SevenNet-0 (machine-learned potential) gives C5 Ge3 Si2 Sn2 (P1) a bulk modulus of 108 GPa.
PBEsol predicts that C2 Mo3 P2 Ti1 (P3m1) has a bulk modulus of 239 GPa.